We ran DFT-r2SCAN on ordered Cd₀.₂₅Hg₀.₇₅S in #215 (ε_biax = +3% in the (110) plane, all other strains zero) (remark: doubtful: the gap is so narrow that the bands may be crossed or inverted) and found that its theoretical energy band gap is 0.05 eV.
When Cs3 F6 Tb1 in #225 is calculated with DFT-PBEsol, the theoretical energy band gap is 0.51 eV.
When RuPd5 in C2/m (+1.6% uniaxial strain along [100], other dimensions held) is calculated with DFT-r2SCAN, the theoretical energy band gap is 0.00 eV.
We ran DFT-PBEsol on Re2 U1 in #63 (ε_biax = +3% in the (001) plane, all other strains zero) and found that its theoretical energy band gap is 0.00 eV.
When C₃H₃N₇O₃ in #2 ((100) in-plane biaxial strain of -0.8%) is calculated with CAM-B3LYP, the theoretical energy band gap is 7.47 eV.
When Pt3Cu5 in Cmmm is calculated with DFT-HSE06, the theoretical energy band gap is 0.00 eV.
We ran r²SCAN+D3(BJ) on GaGeS3 in P-31m and found that its theoretical energy band gap is 1.47 eV.
When Al3 Ga2 P8 Sc3 in #35 ((001) in-plane biaxial strain of +0.8%) is calculated with DFT-HSE06, the theoretical energy band gap is 1.72 eV.
We ran DFT-HSE06 on 15R-ZnS in R3m and found that its theoretical energy band gap is 3.31 eV. Measurements on ZnS (sphalerite, F-43m) find a band gap of 3.7 eV (0 K).
When Mo1 S2 Te2 Ti1 in #187 is calculated with HSE12, the theoretical energy band gap is 0.00 eV.
We ran BEEF-vdW on Tl2WBr6 in Fm-3m and found that its theoretical energy band gap is 0.00 eV.
When Sc2O2Se in P-3m1 (on the lattice of Tm2O2Se) is calculated with EV93, the theoretical energy band gap is 1.02 eV.